First-principles data

| Compound | System | Method | Remark | ETS relative to the separated reactants [eV] | Surface reaction barrier starting from the adsorbed state [eV] |
|---|---|---|---|---|---|
| amorphous HfO2 with 6.7 F per nm² | reaction [C6H6N]H* + Ru(EtCp)2 → [C6H6N]Ru(EtCp)* + EtCpH (Ru(EtCp)2 = bis(ethylcyclopentadienyl)ruthenium) at a full inhibitor layer of aniline (bound by aniline → aniline*; 3.3 per nm²), less one molecule per cell,, 1.19 nm² cell | ωB97M-V//r2SCAN+rVV10 | not checked against measurements; an unconfirmed saddle; one patch of a glass that a learned potential made; other bonds change too; the slab has a lower form | 2.42 | 3.65 |